Computed values

SOGGA gives tetragonal Hf1 Sn1 Ti1 Zr1 (space group P4mm, tetragonal) a ΔHf of -0.29 eV atom⁻¹.
rVV10 predicts that Cu2TeI6 (space group R-3) has a ΔHf of -0.46 eV atom⁻¹.
HSE predicts that Sr2ZrAlO6 (space group Fm-3m) (remark: doubtful: it includes the strain energy of another functional's geometry) has a ΔHf of -2.95 eV atom⁻¹.
r²SCAN predicts that orthorhombic Ag2 Al1 Ba1 S4 (space group I222, orthorhombic) has a ΔHf of -1.13 eV atom⁻¹.
r²SCAN+D4 gives trigonal Cs1 Ga1 H1 P1 (space group P3m1, trigonal) a ΔHf of -0.44 eV atom⁻¹.
HSE predicts that orthorhombic Al1 Cu1 Pt2 (space group Pmmm, orthorhombic) has a ΔHf of -0.84 eV atom⁻¹.
GGA-PBEsol gives rhombohedral Ba1 Cl2 I2 Sr1 (space group R3m, rhombohedral) a ΔHf of -2.20 eV atom⁻¹.
r²SCAN gives hexagonal B3 Pt2 (space group P6_3/mmc, hexagonal) a ΔHf of 0.12 eV atom⁻¹.
SevenNet-l3i5+D3(BJ) (machine-learned potential) gives rhombohedral Cd1 Mg1 O3 Zn1 (space group R3m, rhombohedral) a ΔHf of -1.69 eV atom⁻¹.
optB88-vdW predicts that orthorhombic C1 Ge5 (space group Imm2, orthorhombic) (remark: doubtful: it includes the strain energy of another functional's geometry) has a ΔHf of 0.31 eV atom⁻¹.
PBEsol+SOC gives tetragonal Au3 Nb2 Ta1 (space group P4/mmm, tetragonal) (remark: doubtful: it includes the strain energy of another functional's geometry) a ΔHf of -0.15 eV atom⁻¹.
PBEsol+D3(BJ) gives SrSn2As2 (space group R-3m) (remark: doubtful: it includes the strain energy of another functional's geometry) a ΔHf of -0.59 eV atom⁻¹.